compound & symmetry & case & method & result \\
\hline
barium platinum phosphide (BaPtP) & P2₁3 & (1 0 0)-oriented surface & r²SCAN & work function 3.0 eV \\
calcium platinum silicide (CaPtSi₃) & I4mm & (1 1 0)-oriented surface & r²SCAN & work function 4.2 eV \\
Cu₃Sb₄S₈ & Pm & - & GGA-PBE & density 4.39 g/cm³; energy above competing phases 47 meV/atom; cohesive energy 3.26 eV/atom; states at Fermi level 0.43 per eV per atom \\
NiCuZn & P2/m & - & r²SCAN & volume 12 Å³/atom \\